Calculated properties

Task: estimate the optB88-vdW on rev-vdW-DF2 geometries result for an ordered monolayer of the carboxylic acid C11H5F17O2 (R-COOH → RCOO* + ½ H2, R = 1H,1H,2H,2H-perfluorodecyl) on (100) face of bare copper (packing density 2.25 molecules/nm², 1 per supercell) (remark: not checked against measurements; noisy by about 0.05 eV).
Answer: work function of the uncoated surface 4.85 eV